Calculations on NbZrGe2O8 (I-4m2) with MACE-MPA-0 (machine-learned potential) yield a bulk modulus of 186 GPa.